First-principles data

PET-OMat-S (machine-learned potential) run on FeIrCaGe2(100) surface (I-4m2), 6.1 Å thick film finished: surface energy = 1.33 J/m2
r2SCAN run on In3AgAs2S2 (P-4m2), V_S^{0} center, 32-atom cell, chemical potentials of the pure elements finished: defect formation energy = 2.38 eV
PBEsol run on Ru6V5Mg (Immm) finished: elastic Debye temperature = 481.4 K
optB86b-vdW+U run on Pd2MnO6 (P-31m) finished: largest spin moment on one atom = 3.114 μB